First-principles data

When ZrCu2Zn (Fm-3m) (after r2SCAN structural relaxation) is calculated with DFT-HSE06, the ballistic conductance per unit area across the (001) plane is 0.429 ×10¹⁵ S/m², the ballistic conductance per unit area across the (110) plane is 0.452 ×10¹⁵ S/m² and the ballistic conductance per unit area across the (111) plane is 0.464 ×10¹⁵ S/m².

When WAlB MAB phase is calculated with DFT-HSE06 (remark: not checked against measurements), the ballistic conductance per unit area across the (001) plane is 0.300 ×10¹⁵ S/m², the ballistic conductance per unit area across the (100) plane is 0.427 ×10¹⁵ S/m², the ballistic conductance per unit area across the (010) plane is 0.172 ×10¹⁵ S/m², the ballistic conductance per unit area across the (110) plane is 0.418 ×10¹⁵ S/m², the ballistic conductance per unit area across the (101) plane is 0.362 ×10¹⁵ S/m² and the ballistic conductance per unit area across the (011) plane is 0.295 ×10¹⁵ S/m².

We ran LAK on ordered PtCd0.5Zn0.5 (P4/mmm) (remark: not checked against measurements) and found that its ballistic conductance per unit area across the (001) plane is 0.727 ×10¹⁵ S/m², its ballistic conductance per unit area across the (100) plane is 0.651 ×10¹⁵ S/m², its ballistic conductance per unit area across the (110) plane is 0.593 ×10¹⁵ S/m², its ballistic conductance per unit area across the (101) plane is 0.636 ×10¹⁵ S/m², its ballistic conductance per unit area across the (111) plane is 0.613 ×10¹⁵ S/m² and its mean ballistic G/A, averaged over all planes is 0.651 ×10¹⁵ S/m².

When LaMg2Pd (Cmcm) (DFT-r2SCAN optimised structure, a_0 < c_0 < b_0) is calculated with DFT-PBEsol, the ballistic conductance per unit area across the (111) plane is 0.430 ×10¹⁵ S/m².

We ran LAK on Ta2Be (I4/mcm) (after r2SCAN structural relaxation) and found that its ballistic conductance per unit area across the (001) plane is 0.642 ×10¹⁵ S/m², its ballistic conductance per unit area across the (100) plane is 0.506 ×10¹⁵ S/m², its ballistic conductance per unit area across the (110) plane is 0.519 ×10¹⁵ S/m², its ballistic conductance per unit area across the (101) plane is 0.619 ×10¹⁵ S/m² and its ballistic conductance per unit area across the (111) plane is 0.601 ×10¹⁵ S/m².

We ran DFT-HSE06 on Lu4NiGa12 (Im-3m) (after r2SCAN structural relaxation) and found that its ballistic conductance per unit area across the (001) plane is 0.225 ×10¹⁵ S/m², its ballistic conductance per unit area across the (110) plane is 0.226 ×10¹⁵ S/m² and its ballistic conductance per unit area across the (111) plane is 0.232 ×10¹⁵ S/m².

When HfRuSi (P-62m) (after r2SCAN structural relaxation) is calculated with r2SCAN with spin–orbit coupling, the ballistic conductance per unit area across the (0001) plane is 0.812 ×10¹⁵ S/m², the ballistic conductance per unit area across the (10-10) plane is 0.212 ×10¹⁵ S/m², the ballistic conductance per unit area across the (11-20) plane is 0.210 ×10¹⁵ S/m² and the ballistic conductance per unit area across the (10-11) plane is 0.708 ×10¹⁵ S/m².

We ran DFT-r2SCAN on Pd2Ga (Pnma) (geometry optimized at the r²SCAN level, axis convention b < a < c) and found that its ballistic conductance per unit area across the (111) plane is 0.596 ×10¹⁵ S/m².

When LaPt4In (F-43m) (after r2SCAN structural relaxation) is calculated with r2SCAN with spin–orbit coupling, the ballistic conductance per unit area across the (001) plane is 0.302 ×10¹⁵ S/m², the ballistic conductance per unit area across the (110) plane is 0.314 ×10¹⁵ S/m² and the ballistic conductance per unit area across the (111) plane is 0.311 ×10¹⁵ S/m².

When La3Pd4Si4 (Immm) (r2SCAN structure, axes a < b < c) is calculated with r2SCAN with spin–orbit coupling, the ballistic conductance per unit area across the (111) plane is 0.483 ×10¹⁵ S/m².

We ran DFT-PBEsol on hcp Ru (remark: not checked against measurements) and found that its ballistic conductance per unit area across the (0001) plane is 1.69 ×10¹⁵ S/m², its ballistic conductance per unit area across the (10-10) plane is 1.42 ×10¹⁵ S/m², its ballistic conductance per unit area across the (11-20) plane is 1.48 ×10¹⁵ S/m², its ballistic conductance per unit area across the (10-11) plane is 1.63 ×10¹⁵ S/m² and its mean ballistic G/A, averaged over all planes is 1.64 ×10¹⁵ S/m².

When Mo2CoB2 (Immm) (relaxed using the r2SCAN functional, a the shortest axis and c the longest) is calculated with DFT-PBEsol, the ballistic conductance per unit area across the (001) plane is 0.578 ×10¹⁵ S/m², the ballistic conductance per unit area across the (100) plane is 0.710 ×10¹⁵ S/m², the ballistic conductance per unit area across the (010) plane is 0.787 ×10¹⁵ S/m², the ballistic conductance per unit area across the (110) plane is 0.731 ×10¹⁵ S/m², the ballistic conductance per unit area across the (101) plane is 0.693 ×10¹⁵ S/m² and the ballistic conductance per unit area across the (011) plane is 0.739 ×10¹⁵ S/m².

When SrHg3 (P63/mmc) (after r2SCAN structural relaxation) is calculated with DFT-r2SCAN, the ballistic conductance per unit area across the (0001) plane is 0.595 ×10¹⁵ S/m², the ballistic conductance per unit area across the (10-10) plane is 0.486 ×10¹⁵ S/m², the ballistic conductance per unit area across the (11-20) plane is 0.500 ×10¹⁵ S/m² and the ballistic conductance per unit area across the (10-11) plane is 0.560 ×10¹⁵ S/m².

When B20 PtAl (P213) (after r2SCAN structural relaxation) is calculated with LAK, the ballistic conductance per unit area across the (001) plane is 0.191 ×10¹⁵ S/m², the ballistic conductance per unit area across the (110) plane is 0.185 ×10¹⁵ S/m² and the ballistic conductance per unit area across the (111) plane is 0.190 ×10¹⁵ S/m².

When Cu2HfIn (Fm-3m) (after r2SCAN structural relaxation) is calculated with DFT-r2SCAN, the ballistic conductance per unit area across the (001) plane is 0.559 ×10¹⁵ S/m², the ballistic conductance per unit area across the (110) plane is 0.592 ×10¹⁵ S/m² and the ballistic conductance per unit area across the (111) plane is 0.632 ×10¹⁵ S/m².

We ran LAK on CrB-type VB (remark: not checked against measurements) and found that its ballistic conductance per unit area across the (111) plane is 0.534 ×10¹⁵ S/m² and its mean ballistic G/A, averaged over all planes is 0.550 ×10¹⁵ S/m².